Calculated properties

2H-WSe2, Sn-on-W substitution | DFT-HSE06 | distance between Sn and its nearest neighbor Se in the +1 charge state 2.63 Å | displacement of Sn from the lattice site in charge state +1 0.10 Å | distance between Sn and its nearest neighbor Se in the 0 charge state 2.63 Å | displacement of Sn from the lattice site in charge state 0 0.06 Å | distance between Sn and its nearest neighbor Se in the -1 charge state 2.60 Å | displacement of Sn from the lattice site in charge state -1 0.17 Å
2H-MoSe2, Sn-on-Mo substitution | DD-RSH-CAM | distance between Sn and its nearest neighbor Se in the -2 charge state 2.62 Å | displacement of Sn from the lattice site in charge state -2 0.06 Å